Simulation summary

r2SCAN on HSE06 geometries run on wurtzite gallium(III) nitride, Mn_Ga–N_i center, charge -1, spin 2, about Cs symmetry, nucleus: Ga with 4 N at 1.92 to 1.96 Å, 3.07 Å from the atom with the most spin, mean of 2 alike finished: nuclear quadrupole coupling constant (NQCC) of gallium-69 = -10.2 MHz, site spin magnetisation (Voronoi-cell integration) = 0.007 electrons
r2SCAN ΔSCF on r2SCAN+rVV10 geometries run on clean, distorted cubic TaN(100) surface, C atom (bonded to H and 2 C, and to Ta of the surface; C-C 1.37 to 1.48 Å, C-surface Ta 2.82 Å; one of 4 alike) of intact adsorbed benzene, coverage 0.65 per nm² (remark: not checked against measurements; the thin slab distorts; the surface is metastable, as it has a lower form; the slab is probably too thin, so it may be 0.4 eV off) finished: core-level C 1s binding-energy shift (relative to C bonded to H and 2 C in gaseous C6H6, after adding the adsorbate-free surface's work function) = -2.42 eV, initial-state part of the C 1s shift (relative to C bonded to H and 2 C in gaseous C6H6, after adding the adsorbate-free surface's work function) = 0.35 eV, final-state (screening) part of the C 1s shift (relative to C bonded to H and 2 C in gaseous C6H6, after adding the adsorbate-free surface's work function) = -2.77 eV
HSE06 run on wurtzite aluminum nitride, Sc_Al–H_i center, net spin 1 μB at charge 0 and 0 μB at charge -1 (remark: one charge is never the lowest (negative U); such energies were too low in their lab check) finished: Eem for electron capture at q = 0 (vertical, if radiative) = 2.22 eV, vertical electron photoionization energy of the defect in charge state -1 = 4.56 eV, vertical PL energy, valence band hole captured by the defect at q = -1 = 1.03 eV, vertical excitation energy from the VBM to the defect level, initial charge state 0 = 3.38 eV
ωB97X-D3(BJ) run on encounter complex of RhCl(PF3)2 and CH3CH(CH3)OH in the gas-phase protolysis yielding Rh(CH3CH(CH3)O)(PF3)2 and HCl, singlet finished: entropy difference ΔS vs. free reactants (298 K, 1 bar) = -183.5 J/(mol K), total Hirshfeld charge of the reactant 1 fragment = -0.17 e
transition-state theory with Eckart tunneling on PW6B95-D3(BJ)//ωB97X-D3(BJ) run on the gas-phase abstraction Sc(N(CH3)2)3 + NH2 → Sc(CH3NCH2)(N(CH3)2)2 + NH3 (remark: not checked against measurements; in ωB97M-V at 300 °C it's limited by collisions, so only an upper bound; overstated, as the saddle lies below the reactants) finished: log₁₀[k∞(100 °C)/(cm³ molec⁻¹ s⁻¹)] = -9.2, log₁₀[k∞(200 °C)/(cm³ molec⁻¹ s⁻¹)] = -9.2, log₁₀[k∞(300 °C)/(cm³ molec⁻¹ s⁻¹)] = -9.1, log₁₀[k∞(400 °C)/(cm³ molec⁻¹ s⁻¹)] = -9.1
optB86b-vdW on r2SCAN geometries run on RuTi [Pm-3m, cubic], Os_Ti defect (remark: not checked against measurements; may not be converged with the cell's size) finished: defect formation energy of dissolved Os, chemical potentials fixed by bulk Os and bulk Ti = 2.87 eV
r2SCAN+rVV10 run on bare monoclinic HfO2(-111), reaction Zr(NMe2)4 → Zr(NMe2)3* + NMe2* (dissociative adsorption), 1.31 nm² cell (remark: other bonds change too) finished: formed Zr-O bond length in the final state (FS) = 2.17 Å, formed N-Hf bond length in the final state (FS) = 2.16 Å
B3LYP-D4/C-PCM run on third transition state in the aqueous cleavage of the Si-Si bond of Si(OH)-Si at a corner of a ten-atom cage cut from silicon and capped with H, as on a (111) face (a cluster model of silicon) by water (helped by H3PO4), 3 further explicit waters, etchant at 1 mol/L, associative path; at this point: 2 H transfers finished: Si–Si distance to the leaving group = 4.182 Å, magnitude of the imaginary frequency ν‡ = 718 cm^-1
HISS run on alpha-quartz silicon dioxide, V_O–V_O center, net spin 1 μB at charge +1 and 0 μB at charge 0, in a metastable form at charge +1 (remark: one charge is never the lowest (negative U); the carrier changes its orbital on the way; such barriers missed their lab check, and real ones can be far lower) finished: Marcus barrier for hole capture in charge state 0 = 0.00 eV
r2SCAN+rVV10 run on wurtzite ZnS with 16.7% Mg on the cation sublattice, stress-free, one quasi-random Zn40Mg8S48 cell finished: density = 3.785 g/cm^3, effective IR-active phonon frequency for E ⊥ c = 291 cm^-1, effective polar optical phonon frequency parallel to the c axis = 286 cm^-1
HSE06 band edges on the r2SCAN+rVV10 line-up run on short-circuited TiN(111)/Pca2_1-ZrO2(001)/TiN(111) heterostructure with each electrode terminated by its Ti plane, 8 cation planes thick, rock-salt TiN strained to fit the film, abrupt single-domain model, polarization counted from cubic fluorite, with 1/2 O removed and 1/2 N added for each outermost cation at its top interface, polarized toward the top interface (remark: this method missed its lab check; a band edge is near the Fermi level in r2SCAN+rVV10, so carriers may spill into the film; electrons in the film probably pin an interface's barrier) finished: electron barrier height for polarization directed away from the interface = 1.26 eV, electron barrier Φe at the interface with positive bound polarization charge = 0.60 eV, depth of the valence-band maximum below the electrode Fermi level (P away from the interface) = 4.31 eV, Φp (P pointing toward the interface) = 4.97 eV
PBEsol with a finer k-mesh on r2SCAN+rVV10 geometries run on short-circuited HfN(111)/Zn0.67Mg0.33O(0001)/HfN(111) capacitor with a wurtzite film and Hf-terminated electrodes, 8 cation planes thick, ordered alloy with zigzag chains of the rarer cation, rock-salt HfN strained to fit the film, single domain (remark: the same calculation in HSE06 missed its lab check; an interface reacted; carriers spilled into the film in r2SCAN+rVV10, so barriers and fields reflect a pinned band edge, not the interface) finished: electron barrier height for polarization directed away from the interface = -0.24 eV, electron barrier Φe at the interface with positive bound polarization charge = -0.97 eV, depth of the valence-band maximum below the electrode Fermi level (P away from the interface) = 1.87 eV, Φp (P pointing toward the interface) = 2.60 eV
r2SCAN+rVV10 run on orthorhombic (Pca2_1) HfO2(001) ferroelectric capacitor with Mo(110) electrodes at zero bias, 8 cation planes thick, bcc Mo strained to fit the film, abrupt single-domain model, polarization counted from cubic fluorite, with 1/2 O added for each outermost cation at its top interface, polarized away from the top interface, planes counted from the interface that the polarization points away from (remark: not checked against measurements) finished: average cation Bader charge in cation layer 1 = 2.58 e, average cation Bader charge in cation layer 2 = 2.65 e, average cation Bader charge in cation layer 3 = 2.65 e, average cation Bader charge in cation layer 4 = 2.65 e, average cation Bader charge in cation layer 5 = 2.66 e, average cation Bader charge in cation layer 6 = 2.66 e
LAK on r2SCAN geometries run on amorphous In-Ga-Zn-O (In:Ga:Zn = 1:1:4), Zn atom (neighbours O at 1.93, 1.95, 1.96 and 2.04 Å; nearest metal Zn at 2.82 Å; 4.26 Å from the defect) at an O vacancy (charge +1; the missing O was bonded to 4 Zn; nearest metals Zn at 1.8 Å, Zn at 2.1 Å, Zn at 3.1 Å, Zn at 3.2 Å and In at 3.4 Å) (remark: a learned potential made the glass; it may ionize in a larger cell; this form is never the stable one in HSE06) finished: s-orbital spin population in the atom's PAW sphere = 0.002 electrons, atomic p spin population (PAW sphere) = 0.001 electrons, net spin of d character in the atom's projector augmented-wave sphere = 0.001 electrons
rev-vdW-DF2 run on reaction Ni(tmeda)Cl2* → Ni(CH3N(CH2)CH2CH2N(CH3)CH3)Cl2* + H* on Ni/Si-terminated NiSi(111) precovered with 5.2 Cl per nm², 1.54 nm² cell, tmeda: tetramethylethylenediamine (remark: this method missed its lab check on clean surfaces' barriers; the layer rearranges into a higher form than its reference, and a lower one may exist; the search may have missed a lower arrangement of the layer; it binds differently on the clean surface) finished: TS energy shift, covered minus clean surface, gas-referenced = 1.29 eV
r2SCAN ΔSCF on r2SCAN+rVV10 geometries run on adsorbate-free In2O3(111) in the bixbyite structure, surface In atom (bonded to 5 O, and to Cl of the adsorbate; 1.1 Å below the adsorbate-free surface's top heavy atom; one of 3 alike) beside reacted HfCl4 (split into Cl3Hf (on In and O) and Cl (on In)), coverage 0.56 per nm² (remark: its lab check passed, but had no case like this; its calibration, in a metal, may not carry over; other products may be lower) finished: In 3d5/2 core-level binding energy (CLBE, from the surface's pre-adsorption vacuum level, aligned to one measured peak) = 449.84 eV
r2SCAN ΔSCF on r2SCAN+rVV10 geometries run on Si(100)-(2×1) slab with one OH at the same end of every dimer in a row and one H at the opposite end, C atom (in a molecule with no bond to the surface; bonded to N and 2 C; C-N 1.37 Å, C-C 1.40 to 1.41 Å) of intact adsorbed benzotriazole, coverage 0.85 per nm² (remark: not checked against measurements; the surface is metastable, as it has a lower form) finished: core-level C 1s binding-energy shift (relative to C bonded to N and 2 C in gaseous benzotriazole, 1.38, 1.40 and 1.41 Å from its heavy neighbours) = -0.44 eV, initial-state part of the C 1s shift (relative to C bonded to N and 2 C in gaseous benzotriazole, 1.38, 1.40 and 1.41 Å from its heavy neighbours) = 0.75 eV, final-state (screening) part of the C 1s shift (relative to C bonded to N and 2 C in gaseous benzotriazole, 1.38, 1.40 and 1.41 Å from its heavy neighbours) = -1.19 eV
ωB97X-D3(BJ) run on gaseous Ta(GeH2Br)Br4 finished: μ = 1.98 D
RPBE//r2SCAN+rVV10 run on bare alpha-Fe2O3(01-12), reaction Fe(HCOO)* + HCOOH(g) → Fe(HCOO)2* + H* (on O) at a top Fe atom (originally bonded to 5 O), 1.35 nm² cell (remark: not checked against measurements; a state may be metastable) finished: ΔE of ligand uptake = -0.42 eV
r2SCAN+rVV10 run on hydroxylated m-ZrO2(001) with 7.5 bridging OH/nm², band of the bend of OH bonded to two Zr (the 2nd highest in wavenumber of 4 such; one mode per cell) at the reacting site after the step O-H* + MoO2Cl2 → O-MoO2Cl* + HCl, 1.1 nm² cell (remark: such values missed their lab check in r2SCAN+rVV10; the product may have lower forms) finished: band position (harmonic approximation) = 1077 cm^-1, harmonic vibrational frequency upon H-to-D isotopic substitution = 779 cm^-1
rev-vdW-DF2 run on parallel bilayer of H-WTe2 on SnS2 in AbC AbA stacking, sites lettered from the bottom, anions in capitals, strained to a common lattice (remark: not checked against measurements; rough, as the gap is nearly or fully closed) finished: valence band maximum with respect to the top-surface vacuum level = -4.979 eV, conduction band edge Ec relative to the vacuum level on the upper side = -4.954 eV
rev-vdW-DF2 run on atomic I adsorbed on Ru(0001) precovered with 0.6 cymene per nm², 1.59 nm² cell, cymene: p-cymene finished: d_min(I–Ru), adsorbate I to surface Ru = 2.73 Å
ωB97X-D3(BJ) run on the product complex of the gas-phase ligand exchange Pt(acac)2 + SiCl4 → Pt(acac)Cl + SiCl3OC(CH3)(CHC(CH3)(O)), singlet; acac: acetylacetonate finished: Si–O separation for the bond created by the reaction = 1.77 Å, Mayer bond order of the Si–O bond formed in the reaction = 1.69
HSE06 run on diamond-cubic Ge [Fd-3m], Pd on Ge's site, net spin 0 μB at charge 0 and 1 μB at charge -1 (remark: the spin is unsure; other motions may carry the capture; the carrier changes its orbital on the way; such barriers missed their lab check, and real ones can be far lower) finished: Marcus barrier for hole capture in charge state -1 = 0.20 eV